DFT results

DFT-r2SCAN run on ZnPtO₂ (R3̄m) finished: magnetic moment = 0.0 μB per atom
DFT-r2SCAN run on Ba₃Mo₂As₄ (Cm) finished: volume = 29 Å³ per atom